Computed values

In6AlP5Sb2 [R3m] by HSE06 → computed HOMO-LUMO gap 0.192 eV